HSE06 on r2SCAN geometries predicts that an O atom (bonded to 1 In and 2 Ga; 2.45 Å from the defect) at an O vacancy holding one H (charge +1; as H on metal; the missing O was bonded to 2 In and 1 Ga; nearest metals Ga at 1.8 Å, In at 2.1 Å, In at 2.2 Å, Ga at 3.1 Å and Ga at 3.2 Å) in amorphous oxide with a metal composition of In:Ga:Zn = 1:3:2 (remark: such values missed their lab check; a learned potential made the glass) has a quadrupole coupling C_Q of ¹⁷O of 6.10 MHz.
DFT (PBEsol) predicts that Co on the Al site at the coincidence interface between CoAl(110) and Si-terminated 3C-SiC(111) (one antisite atom per 0.90 nm², matched at 8:11 surface cells, rotated by 12.4°, SiC strained by 3.1% and -3.3%) (remark: not checked against measurements; an idealized interface, with no sites tried inside the SiC; the host has moments that may be an artifact; the interface was relaxed in a higher electronic state) has a segregation energy from a substitutional site in bulk CoAl (negative if bound) (most stable site) of -0.67 eV.
harmonic transition-state theory on rev-vdW-DF2 predicts that the reaction of adsorbed Ta(CH3CH(CH2)CH3)Cl4 with adsorbed H to give adsorbed TaCl4 and CH3CH(CH3)CH3 on Al-terminated Al3Ta(110) (remark: this method missed its lab check on barriers; the program warned about an electronic state) has a log10 of the backward rate constant in s⁻¹ (300 °C, per site at unit coverages) of -2.9.
BEEF-vdW on rescaled rev-vdW-DF2 geometries predicts that one magnesium atom incorporated on the niobium sublattice of NbSi2 at 3.3 Å below the silicon-terminated (10-12) face (remark: the same calculation in rev-vdW-DF2 missed its lab check on pure metals) has a substitution energy (Mg taken from solid Mg, Nb returned to solid Nb) of 2.63 eV and a segregation energy (from the like site 4.1 Å deep, negative if this site is favored) of -0.34 eV.